According to ωB97M-V//ωB97X-D3(BJ), the gas-phase dissociative electron attachment e⁻ + MoCpCl → MoCp⁻ + Cl (remark: not checked against measurements) has a thermochemical onset at 0 K of 4.36 eV. At the r²SCAN+rVV10 level, the reaction Hf(NMe2)* + F* + HNMe2(g) → Hf(NMe2)2* + HF(g) at a top Hf atom (originally bonded to 6 F) on HfF4(100) (1.52 nm² cell) (remark: not checked against measurements; a state may be metastable) shows a reaction energy for uptake of the ligand of 0.99 eV. At the DFT-r2SCAN level, an O atom (neighbours Ga at 1.89 Å (which has 4 O), Ga at 2.11 Å (5 O), In at 2.16 Å (5 O), Zn at 2.17 Å (4 O); 1.68 Å from the defect) at an O vacancy (charge +2; the missing O was bonded to 1 In, 1 Ga and 1 Zn; nearest metals Zn at 2.0 Å, Ga at 2.5 Å, In at 2.5 Å, Zn at 3.2 Å and Ga at 3.6 Å) in amorphous In-Ga-Zn oxide (In:Ga:Zn = 4:2:3) (remark: not checked against measurements; a learned potential made the glass; without the cell's charged background, about 0.2 eV higher per unit of positive charge; with the core hole its sign may differ) shows an initial-state chemical shift of the O 1s binding energy from its mean in the defect-free film of 1.33 eV and a ΔE_B(O 1s, initial state) with respect to the same site in the defect-free cell of 0.96 eV. According to r²SCAN+rVV10, amorphous HfO2 (over 5 cells of 108 atoms) (remark: a learned potential made the glass) has a density of 9.67 g/cm³. At the DFT-r2SCAN level, V_O + N near the interface of a-Al2O3 on a-In3GaZn2O8 (at a depth of 0.6 Å in amorphous In3GaZn2O8 from interface 2) (remark: one site in one model; a lower structure may be missing; includes a wider rearrangement of the stack; not checked against measurements) shows a binding energy with respect to atomic N (positive = exothermic binding), q = +2 → +2 of 3.13 eV, a binding energy of N relative to a free N atom (positive if bound), Fermi level at the VBM of amorphous In3GaZn2O8 of 3.86 eV and a dissociation energy for release of a free N atom, E_F at midgap of a-In3GaZn2O8 of 3.27 eV. At the HSE06 ΔSCF on r²SCAN+rVV10 geometries level, a surface Zn atom (bonded to 3 O and 2 F; 1.1 Å below the surface's top heavy atom; one of 6 alike) of fluorinated wurtzite ZnO(0001), with 5.6 bridging F per nm² (remark: its lab check passed, but had no case like this; the slab has an unscreened polarization field; the slab's own field lowers the top's lines by roughly 0.2 eV against the substrate's) shows a zinc 2p3/2 core-electron binding energy shift (ΔCEBE) from the same level in the substrate of 0.58 eV. According to r²SCAN ΔSCF, an O atom (bonded to 4 Hf at 2.13 to 2.31 Å; 4.2 Å into the monoclinic HfO2(010) from the electrode's outer plane) in a stack of monoclinic HfO2(010) between Pt(111) electrodes (remark: atoms' shifts narrowly missed their lab check; one small model of the interface; the shift's zero is unsure by a few tenths of an eV) has an O 1s binding energy shift relative to the average in monoclinic HfO2(010) at 3 to 5.5 Å from the metal of -0.03 eV. According to PBEsol on HSE06 geometries, the complex formed by a B atom occupying a Ga lattice site and a native N interstitial in hexagonal GaN (charge +1, spin 1, about Cs symmetry, nucleus: B with 4 N at 1.60 to 1.65 Å, part of the defect, 1.61 Å from the atom with the most spin) has an a_iso(¹¹B) of 16.6 MHz, an axial part b of the boron-11 hyperfine tensor (where A∥ = a + 2b) of 4.81 MHz, a ¹¹B quadrupolar coupling constant C_Q of 0.88 MHz and a N↑ − N↓ in the atom's Voronoi cell of 0.059 electrons.